First-principles data

| Formula | Symmetry | Functional | Magnetic moment [μ_B/atom] |
|---|---|---|---|
| Al₆B | P3̄m1 | r2SCAN meta-GGA | 0.00 |